## B$_{7}$N$_{2}$P$_{2}$As$_{3}$ in Cm
HSE results
average first-shell bond length around the B site: 1.866 Å